Simulation summary

formula & system & method & remark & result \\
\hline
substitutional Ga on the Si site near the interface of Si3N4 on the polar faces of Al0.25Ga0.75N & 5.6 Å on the a-Si3N4 side of interface 1, Al0.25Ga0.75N(0001) metal face, site bonded to 4 N atoms & TASK & one site in one model; the same calculation in HSE06 missed its lab check & transition level above valence band of Al0.25Ga0.75N (0/-1) 1.11 eV \\
interstitial H near the interface of Al2O3 on Al0.25Ga0.75N(0001) & 4.8 Å into the amorphous Al2O3 from interface 1, the Ga face, (0001), of Al0.25Ga0.75N against Al2O3, bonded to 1 O at charge +1, bonded to 1 Al at charge -1 & r2SCAN meta-GGA & one site in one model; the same calculation in HSE06 missed its lab check & transition level above valence band of Al0.25Ga0.75N (+1/-1) 2.64 eV \\
Al on Si's site near the interface of SiO2 on the polar faces of Al0.25Ga0.75N & 1.9 Å into the amorphous SiO2 from interface 2, the N face, (000-1), of Al0.25Ga0.75N against SiO2, at a site bonded to 1 N + 3 O & TASK & one site in one model; the same calculation in HSE06 missed its lab check & transition level above valence band of Al0.25Ga0.75N (0/-1) 0.90 eV \\